According to r2SCAN, a fluorine-on-oxygen substitution (FO) in monoclinic zirconia (threefold-coordinated O site, +1 charge state) has a nearest-neighbor F–Zr distance of 2.17 Å, a F–Zr stretching force constant for the nearest Zr atom of 4.0 eV/Å², an interatomic distance r_F–Zr (2nd nearest Zr) of 2.20 Å, a k_stretch(F–Zr) for the 2nd closest Zr atom to F of 2.7 eV/Å², a separation between fluorine and its 3rd closest neighbouring zirconium atom of 2.30 Å and a F–Zr bond-stretching force constant k (3rd closest Zr atom) of 1.2 eV/Å².